SevenNet-l3i5 (machine-learned potential) run on Mn₃AlB₄ in #47 (remark: doubtful: it relaxed to a cell whose proportions differ from the given one's by over 8%; without LO-TO splitting) finished: ω_max(Γ) = 874 1/cm
PET-MAD-S 1.6 (machine-learned potential) run on TaNbAsN in #8 (remark: without LO-TO splitting) finished: ω_max(Γ) = 512 1/cm
GGA-PBEsol run on NaCrTe2 in P-3m1 (remark: without LO-TO splitting) finished: ω_max(Γ) = 229 1/cm
MACE-MPA-0 (machine-learned potential) run on Zr₂CoPtCu₂In₂ in #115 (remark: without LO-TO splitting) finished: ω_max(Γ) = 191 1/cm